First-principles data

Compound	Space group	System	Functional	Result
LaMnSbO6	P312	-2% biaxial strain in the (10-10) plane	MACE-MPA-0 (machine-learned potential)	wavenumber of the lowest-lying optical phonon at the Brillouin zone centre (negative if imaginary) 106.4 cm-1
AgPt	P4/mmm	SL with (m, n) = (3, 3)	MS-B86bl	atomic volume 16 Å^3/atom